beta-Si3N4, complex of a phosphorus-for-silicon substitution and an oxygen-for-nitrogen substitution, charge -2, on the N site with 3 Si at 1.73 Å by r2SCAN (remark: such values missed their lab check) => N 1s XPS binding energy shift from the pristine host (initial-state approximation, one atom 3.5 Å away from the defect center) -0.75 eV, N 1s XPS binding energy shift from the pristine host (initial-state approximation, one atom 4.1 Å away from the defect center) -0.69 eV, N 1s binding energy shift from the defect-free crystal in the initial-state approximation, for one atom 4.2 Å from the defect centre (lower value of 2 site types at this distance) -1.17 eV, initial-state N 1s core-level binding energy shift relative to the pristine crystal for an atom 4.2 Å from the defect center (higher value of 2 inequivalent site types at that distance) -0.73 eV, N 1s XPS binding energy shift from the pristine host (initial-state approximation, one atom 4.3 Å away from the defect center) -0.82 eV
2H-AlN, complex of a vacant nitrogen site and a germanium-for-aluminum substitution, charge +2 by r2SCAN (remark: such values missed their lab check) => N 1s binding energy shift from the defect-free crystal in the initial-state approximation, for one atom 2.4 Å from the defect centre (lower value of 2 site types at this distance) 1.54 eV, initial-state N 1s core-level binding energy shift relative to the pristine crystal, averaged over 2 atoms at 2.4 Å from the defect center (higher value of 2 inequivalent site types at that distance) 1.63 eV, N 1s XPS binding energy shift from the pristine host (initial-state approximation, one atom 3.0 Å away from the defect center) 1.11 eV, ΔE_B(N 1s) relative to the perfect crystal (initial state, mean of 3 atoms 3.2 Å from the defect centre) 1.11 eV, ΔE_B(N 1s) relative to the perfect crystal (initial state, mean of 2 atoms 3.6 Å from the defect centre) 1.14 eV, ΔE_B(N 1s) relative to the perfect crystal (initial state, mean of 2 atoms 3.8 Å from the defect centre) 1.12 eV
wurtzite GaN in #186, complex of a vacant nitrogen site and an arsenic-for-nitrogen substitution, charge +3 by r2SCAN (remark: such values missed their lab check) => N 1s XPS binding energy shift from the pristine host (initial-state approximation, one atom 2.9 Å away from the defect center) 1.27 eV, ΔE_B(N 1s) relative to the perfect crystal (initial state, mean of 2 atoms 3.5 Å from the defect centre) 1.43 eV, N 1s XPS binding energy shift from the pristine host (initial-state approximation, one atom 3.9 Å away from the defect center) 1.50 eV, ΔE_B(N 1s) relative to the perfect crystal (initial state, mean of 2 atoms 4.1 Å from the defect centre) 1.35 eV, ΔE_B(N 1s) relative to the perfect crystal (initial state, mean of 2 atoms 4.5 Å from the defect centre) 1.29 eV
sinoite (Si2N2O), vacant oxygen site, charge +2 by r2SCAN (remark: such values missed their lab check) => ΔE_B(N 1s) relative to the perfect crystal (initial state, mean of 2 atoms 2.7 Å from the defect centre) 2.18 eV, ΔE_B(N 1s) relative to the perfect crystal (initial state, mean of 4 atoms 2.8 Å from the defect centre) 2.04 eV, ΔE_B(O 1s) relative to the perfect crystal (initial state, mean of 2 atoms 3.3 Å from the defect centre) 1.29 eV, ΔE_B(N 1s) relative to the perfect crystal (initial state, mean of 2 atoms 3.5 Å from the defect centre) 1.19 eV